{"compound": "Ti(NH2)F3* → Ti(NH2)F2* + F* on N/Ti-terminated TiN(100)", "method": "rev-vdW-DF2", "titanium-fluorine distance in the activated complex (bond being broken) [Å]": 3.73, "magnitude of the TS imaginary frequency with the slab atoms held fixed [1/cm]": 127, "net QTAIM charge on the adsorbate in the transition state [e]": -0.93, "zero-point energy correction to the forward activation energy [eV]": -0.04}
{"compound": "the reaction TiF4* + AlI2* → AlFI2* + TiF3* on Al-terminated Al3Ti(110)", "method": "rev-vdW-DF2", "titanium-fluorine distance in the activated complex (bond being broken) [Å]": 2.75, "F-Al separation at the saddle point for the nascent bond [Å]": 2.12, "magnitude of the TS imaginary frequency with the slab atoms held fixed [1/cm]": 150, "net QTAIM charge on the adsorbate in the transition state [e]": -2.59, "zero-point energy correction to the forward activation energy [eV]": -0.03}